formula; case; method; remark; wavenumber of the soft transverse optical phonon polarised along a [1/cm]; frequency of the soft mode polarized along b [1/cm]; frequency of the c-polarised soft phonon [1/cm]; relative weight of the soft mode in the phonon part of the permittivity (E ∥ a); fraction of the b-axis ionic permittivity due to the soft mode; relative weight of the soft mode in the phonon part of the permittivity (E ∥ c)
anatase-phase TiO2 in which 4 Mg and 8 Ta replace Ti atoms in a cell of 12 formula units; lowest arrangement found, stress-free, space group P-1, the ideal anatase cell's axes a ≤ b; r²SCAN+rVV10; this method missed its lab check; 77; 132; 345; 0.14; 0.25; 0.11
perovskite-type BaTiO3 in which aluminum replaces 1 of the titanium atoms and fluorine replaces 1 of the oxygen atoms in 8 formula units; lowest arrangement found, stress-free, space group Cm, pseudocubic axes a ≤ b ≤ c; DFT (LDA); "the same calculation in r2SCAN+rVV10 missed its lab check; the cell is polar, so this may be a frozen ferroelectric's response"; 33; 33; 173; 0.65; 0.65; 0.30
NaCl-type MgO; (001) film clamped to the lattice of NbN, space group I4/mmm, pseudocubic axes a ≤ b; DFT (LDA); "the same calculation in r2SCAN+rVV10 missed its lab check; r2SCAN+rVV10 missed a lab check of how strain shifts anatase's soft mode"; 261; 261; 511; 1; 1; 1
perovskite-phase CaZrO3; (001) film at -3% biaxial strain, space group P21/m, pseudocubic axes a ≤ b; r²SCAN+rVV10; "this method missed its lab check; r2SCAN+rVV10 missed a lab check of how strain shifts anatase's soft mode"; 224; 80; 116; 0.32; 0.50; 0.37
TiO2:Al,H (rutile, 1 Al_Ti + 1 H_i in 8 f.u.); lowest arrangement found, (101) film clamped to the lattice of MoO2, space group P1, the ideal rutile cell's axes; r²SCAN+rVV10; "this method missed its lab check; for one orientation of the dopants; the cell is polar, so this may be a frozen ferroelectric's response; r2SCAN+rVV10 missed a lab check of how strain shifts anatase's soft mode; undoped rutile TiO2 comes out much too soft"; 63; 63; 63; 0.23; 0.19; 0.12
perovskite BaTiO3 with 1 Hf for Ti in 8 formula units; stress-free, space group R3m, pseudocubic axes a ≤ b ≤ c; DFT-PBEsol; "the same calculation in r2SCAN+rVV10 missed its lab check; the cell is polar, so this may be a frozen ferroelectric's response"; 160; 160; 160; 0.23; 0.23; 0.23
(Ga + Mo)-doped rutile TiO2 (8-f.u. cell, Ti sites substituted with 2 Ga and 1 Mo); lowest arrangement found, stress-free, space group Imm2, the ideal rutile cell's axes a ≤ b; DFT-PBEsol; "the same calculation in r2SCAN+rVV10 missed its lab check; the cell is polar, so this may be a frozen ferroelectric's response; undoped rutile TiO2 comes out much too soft"; 66; 66; 124; 0.57; 0.57; 0.42
rutile TiO2 with 2 Ga for Ti and 1 O vacancy in 8 formula units; lowest arrangement found, (001) film at 0% biaxial strain, space group P1, the ideal rutile cell's axes a ≤ b; DFT-PBEsol; "the same calculation in r2SCAN+rVV10 missed its lab check; functionals disagree on whether it's polar; the cell is polar, so this may be a frozen ferroelectric's response; r2SCAN+rVV10 missed a lab check of how strain shifts anatase's soft mode; undoped rutile TiO2 comes out much too soft"; 61; 61; 135; 0.16; 0.35; 0.23
8-formula-unit anatase TiO2 supercell with 4 Hf substituted for Ti; one quasi-random cell, stress-free, space group P21, the ideal anatase cell's axes a ≤ b; r²SCAN+rVV10; "this method missed its lab check; the cell is polar, so this may be a frozen ferroelectric's response"; 39; 39; 94; 0.17; 0.17; 0.14
rutile TiO2/SiO2 (110) superlattice; 3 and 1 cation planes in turn, stress-free, space group Pmma, the ideal rutile cell's axes a ≤ b; r²SCAN+rVV10; "this method missed its lab check; functionals give different space groups; undoped rutile TiO2 comes out much too soft"; 116; 116; 78; 0.13; 0.13; 0.41
perovskite-phase SrTiO3; (001) film clamped to the lattice of SrVO3, space group I4cm, pseudocubic axes a ≤ b; DFT (LDA); "the same calculation in r2SCAN+rVV10 missed its lab check; the cell is polar, so this may be a frozen ferroelectric's response; r2SCAN+rVV10 missed a lab check of how strain shifts anatase's soft mode; omits the quantum motion that keeps real SrTiO3 non-polar"; 151; 151; 150; 0.29; 0.29; 0.75
TiO2 in the rutile structure with Si occupying 2 of the Ti sites in 8 formula units; one quasi-random cell, stress-free, space group Cm, the ideal rutile cell's axes a ≤ b; DFT-PBEsol; "the same calculation in r2SCAN+rVV10 missed its lab check; the cell is polar, so this may be a frozen ferroelectric's response; undoped rutile TiO2 comes out much too soft"; 18; 18; 195; 0.79; 0.79; 0.12
rutile-structured TiO2 with 2 aluminum substituted for titanium and 1 missing oxygen atom per 12 formula units; lowest arrangement found, stress-free, space group Pm, the ideal rutile cell's axes a ≤ b; DFT-PBEsol; "the same calculation in r2SCAN+rVV10 missed its lab check; the cell is polar, so this may be a frozen ferroelectric's response; undoped rutile TiO2 comes out much too soft"; 77; 77; 32; 0.15; 0.15; 0.43
anatase TiO2 with 2 Er for Ti and 1 O vacancy in 16 formula units; lowest arrangement found, stress-free, space group P1, the ideal anatase cell's axes a ≤ b; DFT-PBEsol; "the same calculation in r2SCAN+rVV10 missed its lab check; the anatase cell is probably only metastable; functionals disagree on whether it's polar; the cell is polar, so this may be a frozen ferroelectric's response"; 237; 245; 350; 0.28; 0.25; 0.11
perovskite-type SrTiO3 in which lanthanum replaces 1 of the strontium atoms and aluminum replaces 1 of the titanium atoms in 4 formula units; lowest arrangement found, (001) film clamped to the lattice of SrVO3, space group P2, pseudocubic axes a ≤ b; DFT-PBEsol; "the same calculation in r2SCAN+rVV10 missed its lab check; for one orientation of the dopants; r2SCAN+rVV10 missed a lab check of how strain shifts anatase's soft mode; omits the quantum motion that keeps real SrTiO3 non-polar"; 95; 51; 142; 0.13; 0.22; 0.58
perovskite SrHfO3:Mg (1 Mg_Sr per 8 f.u.); stress-free, space group Pm, pseudocubic axes a ≤ b ≤ c; DFT-PBEsol; the same calculation in r2SCAN+rVV10 missed its lab check; 90; 187; 183; 0.12; 0.25; 0.15
MgO:Be (rock salt, 1 Be_Mg in 16 f.u.); (111) film clamped to the lattice of TiN, space group Cm, pseudocubic axes a ≤ b ≤ c; r²SCAN+rVV10; "this method missed its lab check; r2SCAN+rVV10 missed a lab check of how strain shifts anatase's soft mode"; 377; 377; 377; 0.17; 0.16; 0.16
rutile-structured TiO2 with 2 scandium substituted for titanium and 1 missing oxygen atom per 8 formula units; lowest arrangement found, stress-free, space group Imm2, the ideal rutile cell's axes a ≤ b; r²SCAN+rVV10; "this method missed its lab check; undoped rutile TiO2 comes out much too soft"; 223; 223; 267; 0.51; 0.51; 0.41
perovskite-phase PbTiO3; (001) film at +1% biaxial strain, space group Amm2, pseudocubic axes a ≤ b; DFT (LDA); "the same calculation in r2SCAN+rVV10 missed its lab check; the cell is polar, so this may be a frozen ferroelectric's response; r2SCAN+rVV10 missed a lab check of how strain shifts anatase's soft mode"; 42; 42; 60; 0.89; 0.89; 0.84
perovskite-phase BaTiO3; (110) film clamped to the lattice of SrRuO3, space group Amm2, pseudocubic axes a ≤ b; DFT-PBEsol; "the same calculation in r2SCAN+rVV10 missed its lab check; the cell is polar, so this may be a frozen ferroelectric's response; r2SCAN+rVV10 missed a lab check of how strain shifts anatase's soft mode"; 192; 192; 127; 0.14; 0.14; 0.98
perovskite BaTiO3 supercell of 8 formula units with 2 Ba replaced by Y and another 1 Ba removed; lowest arrangement found, stress-free, space group P4mm, pseudocubic axes a ≤ b ≤ c; DFT-PBEsol; "the same calculation in r2SCAN+rVV10 missed its lab check; functionals give different forms of the perovskite cell; the cell is polar, so this may be a frozen ferroelectric's response"; 189; 189; 169; 0.20; 0.20; 0.18
perovskite SrTiO3:Ba (3 Ba_Sr per 4 f.u.); lowest arrangement found, (111) film at -2% biaxial strain, space group Pm, pseudocubic axes a ≤ b ≤ c; r²SCAN+rVV10; "this method missed its lab check; functionals disagree on how polar it is; for one orientation of the dopants; the cell is polar, so this may be a frozen ferroelectric's response; r2SCAN+rVV10 missed a lab check of how strain shifts anatase's soft mode; omits the quantum motion that keeps real SrTiO3 non-polar"; 156; 160; 160; 0.15; 0.14; 0.14
a (110) superlattice of rock-salt MgO and BeO; 2 and 2 cation planes in turn, stress-free, space group P1, pseudocubic axes a ≤ b; r²SCAN+rVV10; "this method missed its lab check; the rock-salt cell is probably only metastable"; 213; 472; 382; 0.14; 0.12; 0.13
a (001) superlattice of rock-salt MgO and BeO; 5 and 1 cation planes in turn, stress-free, space group Pmc21, pseudocubic axes a ≤ b; DFT (LDA); "the same calculation in r2SCAN+rVV10 missed its lab check; functionals give different space groups"; 404; 319; 238; 0.53; 0.16; 0.42
(110) SrTiO3/BaTiO3 perovskite SL; 1 and 1 cation planes in turn, stress-free, space group Pm, pseudocubic axes a ≤ b; DFT (LDA); "the same calculation in r2SCAN+rVV10 missed its lab check; the cell is polar, so this may be a frozen ferroelectric's response; omits the quantum motion that keeps real SrTiO3 non-polar"; 89; 89; 60; 0.39; 0.39; 0.94
Ruddlesden-Popper form of Sr3Ti2O7; (001) film at +1% biaxial strain, space group Fmm2, the ideal Ruddlesden-Popper cell's axes a ≤ b; DFT-PBEsol; "the same calculation in r2SCAN+rVV10 missed its lab check; functionals disagree on whether it's polar; the cell is polar, so this may be a frozen ferroelectric's response; its symmetry isn't settled; r2SCAN+rVV10 missed a lab check of how strain shifts anatase's soft mode"; 34; 34; 192; 0.70; 0.70; 0.30
rutile TiO2/GeO2 (100) superlattice; 5 and 1 cation planes in turn, stress-free, space group P2/m, the ideal rutile cell's axes; DFT (LDA); "the same calculation in r2SCAN+rVV10 missed its lab check; undoped rutile TiO2 comes out much too soft"; 210; 171; 86; 0.75; 0.30; 0.14
rutile-structured TiO2 with 2 aluminum substituted for titanium and 1 missing oxygen atom per 8 formula units; lowest arrangement found, (101) film strained 50% of the way to the lattice of SnO2, space group P1, the ideal rutile cell's axes; DFT (LDA); "the same calculation in r2SCAN+rVV10 missed its lab check; the cell is polar, so this may be a frozen ferroelectric's response; r2SCAN+rVV10 missed a lab check of how strain shifts anatase's soft mode; undoped rutile TiO2 comes out much too soft"; 244; 244; 127; 0.11; 0.12; 0.60
anatase TiO2 with 1 Zn for Ti and 1 O vacancy in 8 formula units; lowest arrangement found, stress-free, space group Cm, the ideal anatase cell's axes a ≤ b; DFT-PBEsol; "the same calculation in r2SCAN+rVV10 missed its lab check; the cell is polar, so this may be a frozen ferroelectric's response"; 169; 40; 270; 0.14; 0.14; 0.11
a (001) superlattice of rutile TiO2 and HfO2; 2 and 1 cation planes in turn, stress-free, space group P42/mnm, the ideal rutile cell's axes a ≤ b; DFT (LDA); "the same calculation in r2SCAN+rVV10 missed its lab check; the rutile cell can't hold a distortion that may lower it; functionals give different space groups; undoped rutile TiO2 comes out much too soft"; 65; 65; 201; 0.11; 0.11; 0.92
perovskite-phase SrTiO3; (111) film clamped to the lattice of CaRuO3, space group P-1, pseudocubic axes a ≤ b ≤ c; DFT-PBEsol; "the same calculation in r2SCAN+rVV10 missed its lab check; r2SCAN+rVV10 missed a lab check of how strain shifts anatase's soft mode; omits the quantum motion that keeps real SrTiO3 non-polar"; 59; 59; 59; 0.75; 0.59; 0.26
beryllium- and fluorine-doped TiO2 anatase (1 Be in place of titanium and 2 F in place of oxygen in 8 formula units); lowest arrangement found, stress-free, space group P1, the ideal anatase cell's axes a ≤ b; DFT-PBEsol; "the same calculation in r2SCAN+rVV10 missed its lab check; the cell is polar, so this may be a frozen ferroelectric's response"; 129; 229; 343; 0.13; 0.19; 0.16